Computed values

Q: What does r2SCAN give for an N dangling bond (backed by three Ga) with S in place of the N near the interface of Al2O3 on GaN(0001) (1.3 Å into the GaN from interface 2, the N face, (000-1), of GaN against Al2O3) (remark: one site in one model; not checked against measurements)?
A: The passivation reaction energy (negative if exothermic) exchanging atoms with orthorhombic S8 and N2 molecules (Fermi level at mid-gap of GaN) is -1.49 eV.